MoPt₂Cu (space group P4/mmm, No. 123) was studied in PET-OMat-S (machine-learned potential), where its heat of formation equals -0.3 eV per atom.

Within LC-ωPBE, a neutral Tl vacancy defect (site 1 of 2) in KScTl₂I₆ (space group R3, No. 146) (30 atoms per supercell) (remark: doubtful) is found to have a calculated widest DOS gap near the Fermi level EF of 4.328 eV.

Within LAK, a neutral Ba vacancy defect (site 1 of 2) in Ba₃ZrRu₂O₉ (space group P6₃/mmc, No. 194) (30 atoms per supercell) is found to have a near-Fermi-level density of states (DOS, window half-width ≈ 0.4 eV) of 0.448 states/eV per atom.

Within hybrid DFT (HSE06), Zr substituting for Hf (10-fold site) in Hf2PtGa2 (space group C2/m) (1 in 12) is found to have a near-Fermi-level density of states (DOS, window half-width ≈ 0.4 eV) of 0.497 states/eV per atom.

Ga incorporated on the In sublattice in BiInO₃ (bismuth indate) (space group R3c, No. 161) (1 out of 8) was studied in DFT (r2SCAN), where its energy of substitution equals -0.3 eV.

A neutral Al-on-Cu antisite (site 2 of 3) in TaNbCu2Al2 (space group Amm2) (36-atom cell, from the pure elements) was studied in hybrid DFT (HSE06) (remark: doubtful: it includes the strain energy of another functional's geometry), where its ΔEf equals -0.2 eV.

Within AM05, Sb incorporated on the Si sublattice (next to 3 Co, 5 Hf and 1 Si) in Hf₃CoSi₃ (space group C2/m, No. 12) (doped with 16.7% antimony) (remark: doubtful: the average over energy may be far from the value at the Fermi level itself, and can even change the other way) is found to have a near-Fermi-level density of states (DOS, window half-width ≈ 0.4 eV) of 0.493 states/eV per atom.

Within hybrid DFT (HSE06), B incorporated on the C sublattice (site 4 of 5) in Ti₃VWC₅ (space group R3m, No. 160) (1 out of 20) is found to have a near-Fermi-level density of states (DOS, window half-width ≈ 0.4 eV) of 0.218 states/eV per atom.

La incorporated on the Ca sublattice (site 1 of 2) in Ca₂Al₃Si₄ (space group P2₁, No. 4) (1 out of 8) was studied in DFT (PBEsol), where its near-Fermi-level density of states (DOS, window half-width ≈ 0.4 eV) equals 0.399 states/eV per atom.

Neutral antisite Nb on the Zr sublattice (site 2 of 2) in Hf₂Zr₅NbN₈ (space group P2/m, No. 10) (32 atoms per supercell) was studied in DFT (r2SCAN), where its average outward relaxation of the first-neighbor shell around the defect equals 0.009 Å and its maximum host-atom displacement equals 0.033 Å.

Within hybrid DFT (HSE06), Zr₆NO₂ (space group Pnnm, No. 58) is found to have a calculated band gap of 0.0 eV.

Si incorporated on the Ge sublattice (9-fold site) in Y₅Ge₆ (space group Cmmm, No. 65) (1 out of 18) was studied in DFT (LDA), where its near-Fermi-level density of states (DOS, window half-width ≈ 0.4 eV) equals 0.464 states/eV per atom.

Within DFT (r2SCAN), a neutral O vacancy defect (1-fold site) in KFeMo₂O₈ (space group P3̄m1, No. 164) (36-atom simulation cell, with respect to the elemental phases) is found to have a ΔEf of 4.5 eV.

GaSiO3 (space group P-31m) was studied in LAK, where its heat of formation equals -2.5 eV per atom.

Within DFT (LDA), the (110) Ca₃Zn₂Ga surface (space group P4/mmm, No. 123) (10.2 Å thick film) is found to have an electron work function of 2.2 eV.

A neutral Sn vacancy defect (site 2 of 3) in ordered Sn₀.₅Ge₀.₅ (space group P1̄, No. 2) (in the germanium-rich limit, using a cell of 24 atoms) was studied in revTPSS (remark: doubtful: it includes the strain energy of another functional's geometry), where its ΔEf equals 1.9 eV.

TaSe2 (space group P-6m2) was studied in SCAN+rVV10, where its near-Fermi-level density of states (DOS, window half-width ≈ 0.4 eV) equals 0.630 states/eV per atom.

Within vdW-DF2, KOsOCl₄ (space group C2/m, No. 12) (remark: doubtful: it includes the strain energy of another functional's geometry) is found to have a heat of formation of -1.3 eV per atom.

Within r2SCAN+rVV10, TiSn₃S₈ (space group C2/m, No. 12) is found to have an a of 24.37 Å, a cell parameter along the b axis of 3.599 Å and a c-axis lattice parameter of 6.296 Å.

A neutral interstitial N atom in HfCo₄Ag (space group F4̄3m, No. 216) (24-atom simulation cell, with respect to the elemental phases) was studied in MACE-MPA-0 (machine-learned potential), where its ΔEf equals 0.3 eV.

Within HSE06+D3(BJ), N incorporated on the S sublattice (site 1 of 3) in HfSnS₃Se (space group P1̄, No. 2) (1 out of 12) is found to have a calculated widest DOS gap near the Fermi level EF of 0.865 eV, a calculated energy of the lowest unoccupied state relative to the highest occupied state of 0.865 eV, a total spin moment per cell of 1 μB and a largest atomic spin magnetic moment of 0.787 μB.

A neutral Te vacancy defect in Hf₃S₅Te (space group P31m, No. 157) (54-atom simulation cell, with respect to the elemental phases) was studied in vdW-DF2 (remark: doubtful: it includes the strain energy of another functional's geometry), where its ΔEf equals 2.1 eV.

Within optB86b-vdW, a neutral native Al interstitial in Ag₅Al (space group P4/mmm, No. 123) (24 atoms per supercell) is found to have a near-Fermi-level density of states (DOS, window half-width ≈ 0.4 eV) of 0.246 states/eV per atom.

LiAlO2 (space group R3m) was studied in DD-RSH-CAM, where its calculated band gap equals 6.0 eV.

Within EV93, Fe₂Pt₄Pd₃ (space group C2/m, No. 12) is found to have a net magnetization of 0.9 μB per atom.

Within mBEEF, In incorporated on the Pb sublattice in SrPb₂Te₃ (space group C2/m, No. 12) (1 out of 10) (remark: doubtful: it includes the strain energy of another functional's geometry) is found to have an energy of substitution of 0.7 eV.

Within DD-PBE0, a neutral Cd vacancy defect (site 1 of 6) in ordered CdSe₀.₅Te₀.₅ (space group Pmm2, No. 25) (24 atoms per supercell) (remark: doubtful: the moment doesn't fit the electron count, so bands are partly filled on this k-mesh) is found to have a calculated widest DOS gap near the Fermi level EF of 0.905 eV, a calculated energy of the lowest unoccupied state relative to the highest occupied state of 0.000 eV, a total spin moment per cell of 0.501 μB and a largest atomic spin magnetic moment of 0.092 μB.

the (100) C49 hafnium digermanide surface (7.6 Å thick film) was studied in hybrid DFT (HSE06), where its near-Fermi-level density of states (DOS, window half-width ≈ 0.2 eV) equals 0.526 states/eV per atom.

A neutral Ag vacancy defect in RuAgCuO₄ (space group Imma, No. 74) (28 atoms per supercell) was studied in PBEsol+DMFT, where its largest long-lived d-shell local moment in the paramagnetic state equals 2.088 μB and its highest instantaneous on-site magnetic moment of the d electrons equals 2.489 μB.

ordered CdS₀.₂Te₀.₃Se₀.₅ (space group Pm, No. 6) was studied in DFT (r2SCAN), where its avg. distance from Te to its 4 NNs equals 2.795 Å and its avg. distance from Se to its 4 NNs equals 2.665 Å.

A neutral Nb vacancy defect (site 2 of 4) in Nb₈RuAl₃C₄ (space group Imm2, No. 44) (32-atom simulation cell, with respect to the elemental phases) was studied in rMS-RPBEl (remark: doubtful: it includes the strain energy of another functional's geometry), where its ΔEf equals 3.8 eV.

the (101̄0) Sc₃NiAl₅ surface (space group P6̄2m, No. 189) (5.8 Å thick film) was studied in DFT (PBEsol), where its electron work function equals 3.7 eV.